Computed values

When Sr2Cu2O5 (space group Pbam) is calculated with DFT-r2SCAN, the real dielectric function ε$_1$(633 nm) is 1.0 and the ε$_2$ at 633 nm is 11.

When Pt$_3$PdCa$_2$As$_4$ (space group P-4m2, No. 115) is calculated with DFT-r2SCAN, the real dielectric function ε$_1$(633 nm) is -7.4 and the ε$_2$ at 633 nm is 9.9.

When Ni$_6$TaZr (space group P-6m2, No. 187) is calculated with DFT-r2SCAN, the real dielectric function ε$_1$(633 nm) is 12 and the ε$_2$ at 633 nm is 33.

We ran DFT-r2SCAN on RhNi$_2$Co (space group I-4m2, No. 119) and found that its real dielectric function ε$_1$(633 nm) is -13 and its ε$_2$ at 633 nm is 32.

We ran DFT-r2SCAN on Sn$_2$In$_3$RhCa$_3$ (space group P-62m, No. 189) and found that its real dielectric function ε$_1$(633 nm) is -0.72 and its ε$_2$ at 633 nm is 21.

When RhCa$_2$SrBa (space group P4/mmm, No. 123) is calculated with DFT-r2SCAN, the real dielectric function ε$_1$(633 nm) is -2.7 and the ε$_2$ at 633 nm is 11.

We ran DFT-r2SCAN on NbTa$_3$Ge$_2$C$_2$ (space group P3m1, No. 156) and found that its real dielectric function ε$_1$(633 nm) is -0.61 and its ε$_2$ at 633 nm is 20.

We ran DFT-r2SCAN on Al$_2$Cu$_4$Sr (space group I4/mcm, No. 140) and found that its real dielectric function ε$_1$(633 nm) is -5.2 and its ε$_2$ at 633 nm is 8.5.

We ran DFT-r2SCAN on Sn$_3$AgPd$_4$La$_2$ (space group P-4m2, No. 115) and found that its real dielectric function ε$_1$(633 nm) is -3.6 and its ε$_2$ at 633 nm is 14.

When Pt$_3$Fe$_2$Nb (space group P4/mmm, No. 123) is calculated with DFT-r2SCAN, the real dielectric function ε$_1$(633 nm) is -6.4 and the ε$_2$ at 633 nm is 32.

When MgAg4Sn (space group Cmmm) is calculated with DFT-r2SCAN, the real dielectric function ε$_1$(633 nm) is -12 and the ε$_2$ at 633 nm is 19.

We ran DFT-r2SCAN on Ni$_2$Zr$_2$Hf$_3$ (space group C2/m, No. 12) and found that its real dielectric function ε$_1$(633 nm) is -3.0 and its ε$_2$ at 633 nm is 22.

When Fe$_7$Sc$_4$Ge$_6$ (space group Im-3m, No. 229) is calculated with DFT-r2SCAN, the real dielectric function ε$_1$(633 nm) is -0.79 and the ε$_2$ at 633 nm is 19.

We ran DFT-r2SCAN on Bi$_2$AlPd$_8$ (space group C2/m, No. 12) and found that its real dielectric function ε$_1$(633 nm) is -7.9 and its ε$_2$ at 633 nm is 20.

We ran DFT-r2SCAN on GaNiSr (space group C2/m, No. 12) and found that its real dielectric function ε$_1$(633 nm) is -4.6 and its ε$_2$ at 633 nm is 15.

We ran DFT-r2SCAN on Sn$_2$Ni$_5$Sr (space group Immm, No. 71) and found that its real dielectric function ε$_1$(633 nm) is -6.6 and its ε$_2$ at 633 nm is 13.